PBEsol on HSE06 geometries gives the N_As-Vac_Ga associate in zinc-blende GaAs in F-43m, No. 216 (charge -1, spin 1, about Cs symmetry, nucleus: As with 3 Ga at 2.44 to 2.46 Å, with the most spin, mean of 2 alike) (remark: the isotropic part lacks core polarization; in a test radical the isotropic part was over 25% off the all-electron value) a Fermi contact hyperfine constant of ⁷⁵As of 136 MHz and an axial hyperfine interaction parameter b for ⁷⁵As (where A∥ = a + 2b) of 46.7 MHz.